r2SCAN meta-GGA run on D019 Fe3Ga (space group P63/mmc), (0001) surface finished: vacuum work function = 4.8 eV
r2SCAN meta-GGA run on CaHf2N3 (space group P-3m1), (10-13) surface finished: vacuum work function = 2.4 eV
r2SCAN meta-GGA run on HfNi4P2 (hafnium nickel phosphide) (space group P42/mnm), (211) slab, no spin finished: vacuum work function = 4.6 eV
r2SCAN meta-GGA run on Nb5W4 intermetallic (space group I4/mmm), (109) slab finished: vacuum work function = 4.7 eV
r2SCAN meta-GGA run on ordered Zr0.5Ti0.5Zn (space group P4/mmm), (201) slab finished: vacuum work function = 3.9 eV
r2SCAN meta-GGA run on Zr3Nb2Ge3 (zirconium niobium germanide) (space group P63/mcm), (10-12) slab finished: vacuum work function = 4.0 eV
GGA-PBEsol run on NiCu2 intermetallic (space group P-3m1), (0001) slab, no spin finished: vacuum work function = 5.1 eV
r2SCAN meta-GGA run on Zr6O2N (space group P-31m), (11-21) surface finished: vacuum work function = 3.5 eV
r2SCAN meta-GGA run on ZrTa2N (zirconium tantalum nitride) (space group P4/nmm), (110) slab finished: vacuum work function = 4.0 eV
r2SCAN meta-GGA run on SmNiZn2 intermetallic (space group Cmcm), (170) slab, no spin finished: vacuum work function = 3.3 eV
r2SCAN meta-GGA run on B2 CoSc, (110) slab finished: vacuum work function = 4.2 eV
r²SCAN+rVV10 run on HfTe (space group P4/nmm), (001) surface finished: vacuum work function = 3.5 eV
r2SCAN meta-GGA run on Y2CdIn intermetallic (space group Fm-3m), (110) slab finished: vacuum work function = 3.7 eV
DFT-LDA run on Nb3Te2 (niobium telluride) (space group I4/mmm), (001) slab finished: vacuum work function = 4.0 eV
r2SCAN meta-GGA run on Zr6CN2 (space group P-31m), (0001) surface finished: vacuum work function = 4.0 eV
r2SCAN meta-GGA run on Ni2VTe3 (space group P21/m), (10-1) surface finished: vacuum work function = 4.8 eV
r²SCAN+rVV10 run on VZn6 intermetallic (space group R-3), (3-1-21) slab finished: vacuum work function = 4.4 eV
r2SCAN meta-GGA run on Y2Sc3Rh2 (space group C2/c), (110) surface finished: vacuum work function = 2.9 eV
r2SCAN meta-GGA run on InZr2C MAX phase, (10-10) slab finished: vacuum work function = 3.7 eV
r2SCAN meta-GGA run on HfSb (hafnium antimonide) (space group P213), (100) slab finished: vacuum work function = 4.0 eV
r2SCAN meta-GGA run on Hf4CuGe4 (hafnium copper germanide) (space group C2/m), (001) slab finished: vacuum work function = 4.2 eV
GGA-PBEsol run on Ba3CuGa2 (space group C2/c), (111) surface finished: vacuum work function = 1.9 eV
GGA-PBEsol run on orthorhombic copper germanide, (021) slab finished: vacuum work function = 4.6 eV; vs lab value: Cu3Ge (Pmmn): work function 4.47 eV (epitaxial film on sapphire, average value, Kelvin probe force microscopy)
r²SCAN+rVV10 run on TiTe3 (space group P21/m), (001) surface finished: vacuum work function = 4.8 eV
r2SCAN meta-GGA run on Ho2Rh3Si5 (holmium rhodium silicide) (space group Ibam), (021) slab finished: vacuum work function = 4.3 eV
r2SCAN meta-GGA run on ScTi3N4 (scandium titanium nitride) (space group R-3m), (01-18) slab finished: vacuum work function = 2.6 eV
r2SCAN meta-GGA run on Zr5Si4 (zirconium silicide) (space group Pnma), (010) slab finished: vacuum work function = 4.9 eV
r2SCAN meta-GGA run on Pr5Si3 (praseodymium silicide) (space group I4/mcm), (001) slab finished: vacuum work function = 3.2 eV
r2SCAN meta-GGA run on Ti2RhAl intermetallic (space group I4/mmm), (213) slab finished: vacuum work function = 4.0 eV
GGA-PBEsol run on La3Pd4 (space group R-3), (4-3-11) surface finished: vacuum work function = 3.1 eV
r2SCAN meta-GGA run on Zr5CdBi3 intermetallic (space group P63/mcm), (0001) slab finished: vacuum work function = 3.3 eV
r2SCAN meta-GGA run on CsCl-type BeCo, (310) slab finished: vacuum work function = 4.3 eV